Calculated properties

compound & symmetry & theory & remark & formation energy referenced to the R3m phases of CuCNS and CuCNSe [meV atom⁻¹] \\
\hline
Cu$_{2}$C$_{2}$N$_{2}$SeS & No. 6 & TPSS & doubtful: it includes the strain energy of another functional's geometry & 1.884 \\
Cu4C4N4Se3S & R3m & HISS+SOC & doubtful: it includes the strain energy of another functional's geometry & 1.278 \\